DFT results

La1 Sb1 Te1 (space group I4/mmm) was studied in r2SCAN+rVV10, where its heat of formation equals -1.5 eV atom⁻¹.
O8 S2 Si1 (space group R-3) was studied in r2SCAN+D4, where its heat of formation equals -1.7 eV atom⁻¹.
CdTe grown at 800 °C with anion share 0.65, incorporating 8% MgTe and 10^17 sodium atoms per cm³ was studied in HSE (33% exact exchange) defect energies in mass action, where its log10 hole carrier concentration (cm-3) equals 16.79, its log₁₀(solubility/cm⁻³) equals 19.34 and its dopant supersaturation equals -0.492 eV.
Within learned potential, on a structure that it relaxed and DFT didn't, the (001) surface of La3Co4Ge2Si2 (space group I4/mmm) is found to have a machine-learning force field (MLFF) adsorption energy ΔE_ads of N at a geometry relaxed only with the MLFF of -1.29 eV.
B2 Ir3 Sr1(10-11) (space group P6/mmm) was studied in DFT-r2SCAN, where its surface formation energy equals 1.8 J/m2.
Ca1 Cu2 (space group Imma) was studied in DFT-PBE, where its ρ equals 4.92 g/cm^3, its signed distance to the hull of all other phases (positive above) equals 12 meV atom⁻¹, its atomization energy per atom equals 3.12 eV atom⁻¹ and its density of states at the Fermi level equals 0.38 per eV per atom.
Within VASP (RPBE), −0.2% strained Ru(0001) with a surface layer of Cu and a subsurface layer of Ir (T = 190 °C) is found to have an E_exch with layer 2 (minimum) of 1.06 eV, an Ead of CO of -0.622 eV, a metal–CO stretching wavenumber at the top site of 401 cm^-1 and an atop CO C-O stretch of 2047 cm^-1.
NbC/HfO2/SiO2 (t_HfO2 = 2.8 nm, t_SiO2 = 0.6 nm, O plane with 1 N) was studied in drift-diffusion with the PBEsol/HSE06 barrier, where its threshold voltage Vth equals -0.377 V.
Be2 Si2 Tb1(114) (space group I4/mmm) was studied in DFT-r2SCAN, where its surface formation energy equals 1.0 J/m2.
Within DFT-PBE, Ir3 Lu1(221) (space group Pm-3m) is found to have a work function φ of 4.1 eV.
Within DFT-r2SCAN, As1 S1 Y1 (space group P21/m) (no spin) is found to have a ρ of 5.20 g/cm^3, an atomization energy per atom of 5.11 eV atom⁻¹ and a density of states at the Fermi level of 0.01 per eV per atom.
Within r2SCAN, against HSE06's band edges, N on O's site in InRhV2O8 (space group C2/m) is found to have an EA − EV of 1.68 eV and a depth of the defect's deepest level from the nearer band edge of 1.58 eV.
WSe2:Nb (N_Nb = 10^20.6 cm⁻³, T_growth = 1100 °C, anion share = 0.76) was studied in VASP (PBEsol with hybrid band edges), where its log10 hole carrier concentration (cm-3) equals 20.60, its log₁₀(solubility/cm⁻³) equals 20.83 and its dopant supersaturation equals -0.152 eV.
Within r2SCAN+rVV10, Ba2 In1 Te5 Y1 (space group Cmc21) is found to have a ρ of 5.66 g/cm^3, a signed distance to the hull of all other phases (positive above) of -10 meV atom⁻¹ and an atomization energy per atom of 4.22 eV atom⁻¹.
Within DFT-r2SCAN, a neutral vacancy on the oxygen sublattice (VO) in ilmenite NaBiO3 is found to have a net magnetic moment of the vacancy supercell relative to the pristine supercell of 0.00 Bohr magnetons.
A15 Nb3Rh was studied in r2SCAN+rVV10, where its ρ equals 9.36 g/cm^3, its signed distance to the hull of all other phases (positive above) equals -26 meV atom⁻¹, its atomization energy per atom equals 6.85 eV atom⁻¹ and its density of states at the Fermi level equals 0.56 per eV per atom.